First-principles data

1. N on O's site in amorphous In-Ga-Zn oxide (In:Ga:Zn = 2:3:1), at an O site originally bonded to Ga at 1.91 Å, Zn at 1.95 Å, Zn at 1.98 Å, In at 2.20 Å, Fermi level at the conduction band minimum, against ½N2 and ½O2: r2SCAN (remark: a learned potential made the glass; not checked against measurements, and a related check on crystals missed; one site in one model) formation energy (charge -1) 3.61 eV
2. H* on Mo(321): rev-vdW-DF2 (remark: this method missed its lab check) formation energy (against H2(g)) -0.77 eV
3. Hf(NH2)I2 adsorbed on Hf/N-terminated HfN(100): optB88-vdW//rev-vdW-DF2 (remark: the same calculation in rev-vdW-DF2 missed its lab check) formation energy (against Hf(s), HI(g), NH3(g) and H2(g)) -6.28 eV
4. adsorbed TiNF3 on N/Ti-terminated TiN(100): optB88-vdW//rev-vdW-DF2 (remark: the same calculation in rev-vdW-DF2 missed its lab check) formation energy (against Ti(s), HF(g), NH3(g) and H2(g)) -7.19 eV
5. molecular N2 interstitial defect in low-density a-InGaZnO4 (4.75 g/cc), cavity-adjacent position occupied in the 0 charge state by molecular N2, both N atoms uncoordinated by metal, εF at the CBM, chemical potential taken from N2 gas: HSE06 (remark: a learned potential made the glass; not checked against measurements; without dispersion; one site in one model) formation energy (charge 0) -0.01 eV
6. SiI2N(C(CH3)(NCH3))(CH3) on Ni/Si-terminated NiSi(111): rev-vdW-DF2 (remark: this method missed its lab check; some starts fell apart, so it may be short-lived) formation energy (against CH4(g), NH3(g), SiH4(g), HI(g) and H2(g)) -0.08 eV
7. O adatom on Si-terminated Mo3Si(110): optB88-vdW//rev-vdW-DF2 (remark: the same calculation in rev-vdW-DF2 missed its lab check) formation energy (against H2O(g) and H2(g)) -0.76 eV
8. interstitial F in amorphous In-Ga-Zn oxide (In:Ga:Zn = 3:1:1), at a site where it rests at charge -1 as a fluoride ion, with F bonded to In at 2.23 Å, In at 2.35 Å, In at 2.52 Å, Fermi level at the conduction band minimum, against ½F2: r2SCAN (remark: a learned potential made the glass; not checked against measurements; one site in one model) formation energy (charge -1) -3.05 eV
9. N on O's site in amorphous In-Ga oxide (In:Ga = 1:2), at an O site originally bonded to Ga at 1.78 Å, In at 2.05 Å, In at 2.12 Å, Fermi level at the conduction band minimum, against ½N2 and ½O2: HISS (remark: a learned potential made the glass; not checked against measurements, and a related check on crystals missed; one site in one model) formation energy (charge -1) 4.21 eV
10. Ru(0001) with adsorbed CH3CH2CH2CH: rev-vdW-DF2 (remark: this method missed its lab check) formation energy (against CH4(g) and H2(g)) 2.00 eV
11. CCHCHCHC adsorbed on Ru/Si-terminated CsCl-type RuSi(110): r²SCAN+rVV10//rev-vdW-DF2 (remark: the same calculation in rev-vdW-DF2 missed its lab check) formation energy (against CH4(g) and H2(g)) 7.29 eV
12. Al(N(CH3)2)(ads) on NiAl(110) terminated by a mixed Al/Ni layer: r²SCAN+rVV10//rev-vdW-DF2 (remark: the same calculation in rev-vdW-DF2 missed its lab check) formation energy (against Al(s), CH4(g), NH3(g) and H2(g)) 0.75 eV